DFT results

[r2SCAN] Na₃V₄B₁₀F₂ in R3̄m: shear elastic modulus = 135 GPa, E = 319 GPa